Al1 B1 S4 Zn1 in I-4, no. 82 by at 0 K, r2SCAN+rVV10 → largest clamped electro-optic coefficient 1.64 pm/V, largest product of refractive index cubed and clamped Pockels coefficient 19.4 pm/V, clamped (n³r/ε)_max with ε along the field 2.47 pm/V
B4C in Cm by at 0 K, r2SCAN → largest clamped electro-optic coefficient 0.23 pm/V, clamped (n³r/ε)_max with ε along the field 0.549 pm/V, largest product of refractive index cubed and clamped Pockels coefficient 4.0 pm/V
As4 Ga4 S1 Zn1 in R3m, no. 160 by at 0 K, r2SCAN+rVV10 → largest clamped electro-optic coefficient 2.62 pm/V, largest product of refractive index cubed and clamped Pockels coefficient 83.8 pm/V, clamped (n³r/ε)_max with ε along the field 6.71 pm/V
Ga1 O3 Tm1 in P6₃cm, no. 185 by at 0 K, r2SCAN → largest clamped electro-optic coefficient 0.69 pm/V, highest ratio of constant-strain n³r to relative permittivity along the field 0.46 pm/V, clamped Pockels figure of merit n³r maximised over direction 5.3 pm/V
Al1 C1 N1 Si1 in Pmn2₁, no. 31 by at 0 K, r2SCAN+rVV10 → largest clamped electro-optic coefficient 0.97 pm/V, largest product of refractive index cubed and clamped Pockels coefficient 12.7 pm/V, clamped (n³r/ε)_max with ε along the field 1.26 pm/V
Ag1 As1 O2 in C2, no. 5 by at 0 K, r2SCAN → largest clamped electro-optic coefficient 1.13 pm/V, clamped (n³r/ε)_max with ε along the field 0.87 pm/V, largest product of refractive index cubed and clamped Pockels coefficient 9.5 pm/V
CaNd3O4Se2Br in Amm2 by at 0 K, r2SCAN+rVV10 → largest clamped electro-optic coefficient 2.17 pm/V, clamped Pockels figure of merit n³r maximised over direction 25.6 pm/V, clamped (n³r/ε)_max with ε along the field 2.77 pm/V
S9 Sb8 Se3 in P-1, no. 2 by at 0 K, the Pockels tensor → largest clamped electro-optic coefficient 0.00 pm/V, clamped (n³r/ε)_max with ε along the field 0.00 pm/V, largest product of refractive index cubed and clamped Pockels coefficient 0.00 pm/V
F1 N3 O2 S1 in P2₁2₁2₁, no. 19 by at 0 K, r2SCAN+rVV10 → largest clamped electro-optic coefficient 1.64 pm/V, largest product of refractive index cubed and clamped Pockels coefficient 5.8 pm/V, clamped (n³r/ε)_max with ε along the field 2.24 pm/V
chalcopyrite CdSnP2 in I-42d by at 0 K, r2SCAN+rVV10 → largest clamped electro-optic coefficient 4.67 pm/V, clamped Pockels figure of merit n³r maximised over direction 160.6 pm/V, highest ratio of constant-strain n³r to relative permittivity along the field 12.12 pm/V
Ba1 Br1 H1 S1 in P6₃mc, no. 186 by at 0 K, r2SCAN+rVV10 → largest clamped electro-optic coefficient 2.17 pm/V, largest product of refractive index cubed and clamped Pockels coefficient 12.7 pm/V, clamped (n³r/ε)_max with ε along the field 1.96 pm/V
Ag1 N2 P1 in I-42d, no. 122 by at 0 K, r2SCAN → largest clamped electro-optic coefficient 1.65 pm/V, clamped (n³r/ε)_max with ε along the field 1.92 pm/V, largest product of refractive index cubed and clamped Pockels coefficient 21.4 pm/V
CuMg2InS4 in Pmn21 by at 0 K, r2SCAN → largest clamped electro-optic coefficient 0.59 pm/V, clamped Pockels figure of merit n³r maximised over direction 7.6 pm/V, highest ratio of constant-strain n³r to relative permittivity along the field 0.95 pm/V
Te1 Zn1 in F-43m, no. 216 by at 0 K, r2SCAN+rVV10 → largest clamped electro-optic coefficient 4.15 pm/V, clamped Pockels figure of merit n³r maximised over direction 90.8 pm/V, highest ratio of constant-strain n³r to relative permittivity along the field 8.82 pm/V
As2SO6 in P21212 by at 0 K, r2SCAN+rVV10 → largest clamped electro-optic coefficient 4.03 pm/V, largest product of refractive index cubed and clamped Pockels coefficient 23.5 pm/V, clamped (n³r/ε)_max with ε along the field 2.89 pm/V
Nb2O2(Se2O5)(SeO3)2 in P1 by at 0 K, r2SCAN+rVV10 → largest clamped electro-optic coefficient 25.14 pm/V, largest product of refractive index cubed and clamped Pockels coefficient 234.3 pm/V, clamped (n³r/ε)_max with ε along the field 12.42 pm/V
chalcopyrite ZnSnP2 in I-42d by at 0 K, r2SCAN → largest clamped electro-optic coefficient 2.89 pm/V, clamped (n³r/ε)_max with ε along the field 7.73 pm/V, largest product of refractive index cubed and clamped Pockels coefficient 98.7 pm/V